Simulation summary

tetragonal Hf2Ge (I4/mcm, no. 140) by MACE-MPA-0 (machine-learned potential) => volume 19.4 Å³/atom